Simulation summary

When V4SnN2O [P-6m2] is calculated with r2SCAN, the volume is 11.1 Å³ per atom.